[SOGGA] Hf2AsP (R-3m), Ta substituting for Hf, 1 in 32: substitutional energy = 1.48 eV
[MACE-MPA-0 (machine-learned potential)] triclinic Cd2CaCs2Te4 (P-1), Sr_{Cs}, 1 in 8: substitutional energy = -0.02 eV
[r²SCAN+SOC] zinc metagermanate ilmenite, Sn_{Zn}, 1 in 8: substitutional energy = 3.13 eV
[GGA-PBEsol] ilmenite-type calcium stannate, Hf_{Ca}, 1 in 6 (remark: doubtful: two programs disagree under PBEsol): substitutional energy = -0.19 eV
[GGA-PBEsol] orthorhombic ZnCd2Se3 (Imm2), Cu_{Cd}, 1 in 10: substitutional energy = 1.43 eV
[SOGGA11] monoclinic In3CuAu2Y2Ca (Cm), Pt_{Au}, 1 in 6 (remark: doubtful: it includes the strain energy of another functional's geometry): substitutional energy = -0.58 eV
[GGA-PBEsol] alpha-Ti3C2Si, Hf_{Ti} (3-fold site), 1 in 24: substitutional energy = 0.26 eV
[vdW-DF3-opt2] orthorhombic CdCu2GeSe2Te2 (Fmm2), Bi_{Te}, 1 in 8 (remark: doubtful: it includes the strain energy of another functional's geometry): substitutional energy = 1.04 eV
[optPBE-vdW] rocksalt thorium monocarbide, O_{C}, 1 in 16 (remark: doubtful): substitutional energy = -5.88 eV
[MACE-MPA-0 (machine-learned potential)] 2H-tungsten ditelluride, Zn_{W}, 1 in 8 (remark: doubtful: it includes the strain energy of another functional's geometry): substitutional energy = 1.21 eV
[LDA] SeS (P212121), Sb substituting for S (site 2 of 2), 1 in 16 (remark: doubtful: it includes the strain energy of another functional's geometry): substitutional energy = 0.58 eV
[r²SCAN] rhombohedral Hf2Be17 (R-3m), Zr_{Hf}, 1 in 4: substitutional energy = -0.11 eV
[HSE06] tetragonal Ga7As2Sb5 (I-4m2), Sn_{Sb} (site 3 of 3), 1 in 10: substitutional energy = 1.05 eV
[r²SCAN] tetragonal RhNb (P4/mmm), Mn_{Rh}, 1 in 16 (remark: doubtful): substitutional energy = 1.02 eV
[r²SCAN+rVV10] monoclinic scandium oxide, Pb_{Sc} (site 3 of 3), 1 in 12: substitutional energy = 8.56 eV
[HSE06] rhombohedral Ga3In3Se8 (R-3m), Cl_{Se} (next to 2 Ga and 2 In), 1 in 16 (remark: doubtful: the cells may differ in a second way, such as a distortion that only some of them made, so their differences needn't come from the stated change): substitutional energy = -0.24 eV
[r²SCAN+rVV10] orthorhombic silver thioarsenate (Pmn21), Na_{Ag} (site 2 of 2), 1 in 12: substitutional energy = -1.82 eV
[SevenNet-0 (machine-learned potential)] monoclinic Al4Ag8Y (C2/m), Pb_{Ag} (12-fold site), 1 in 16: substitutional energy = 0.98 eV
[r²SCAN+rVV10] cubic AlCoMn2 (F-43m), Nb_{Co}, 1 in 8 (remark: doubtful): substitutional energy = 0.86 eV
[r²SCAN] Ir5Sn7 (I4mm), In substituting for Sn (site 1 of 3), 1 in 21: substitutional energy = 0.23 eV
[WC] Cd3Hg2ZnTe6 (P1), Bi substituting for Te (site 6 of 6), 1 in 18 (remark: doubtful: it includes the strain energy of another functional's geometry): substitutional energy = 1.67 eV
[r²SCAN+D3(BJ)-ATM] Ga3Al3P4As2 (Cm), Zn substituting for Ga (site 3 of 3), 1 in 9: substitutional energy = 1.03 eV
[PBEsol+D3(BJ)] orthorhombic gold difluoride (Cmce), Zn_{Au}, 1 in 8 (remark: doubtful: it includes the strain energy of another functional's geometry): substitutional energy = -3.78 eV
[LDA] FeAl6 (Cmcm), Ni substituting for Al (site 3 of 3), 1 in 24 (remark: doubtful: it includes the strain energy of another functional's geometry): substitutional energy = -0.25 eV
[r²SCAN] hexagonal GaNb3C2 (P63/mmc), Zn_{Ga}, 1 in 8: substitutional energy = 0.57 eV
[WC] rhombohedral NbLaBa2O6 (R-3), Mo_{Nb}, 1 in 4 (remark: doubtful: it includes the strain energy of another functional's geometry): substitutional energy = 3.05 eV
[HSE06] pyrite-type lead dioxide, Ge_{Pb}, 1 in 16 (remark: doubtful: it includes the strain energy of another functional's geometry): substitutional energy = -1.71 eV
[r²SCAN] hexagonal Au2Nb (P6/mmm), Bi_{Nb}, 1 in 9 (remark: doubtful): substitutional energy = 2.04 eV
[GGA-PBEsol] Sc4Co3Zn (P4/mmm), Al substituting for Zn, 1 in 4 (remark: doubtful): substitutional energy = -0.15 eV
[GGA-PBEsol] orthorhombic AlZnNO (Pca21), As_{N}, 1 in 8: substitutional energy = 3.72 eV
[HSE06] SnS2 (I41/amd, tetragonal), rhenium-on-tin substitution, 1 out of 8: substitutional energy = 0.35 eV
[r²SCAN+D3(BJ)] rhombohedral Al2B4N5As (R3), Cd_{Al} (site 2 of 2), 1 in 8 (remark: doubtful: it includes the strain energy of another functional's geometry): substitutional energy = 5.75 eV